Calculated properties

r2SCAN run on FGaO3Ti in P4/m finished: computed smallest direct gap = 3.44 eV
HSE06 run on H4Na2O6Te in C2/m finished: computed smallest direct gap = 5.21 eV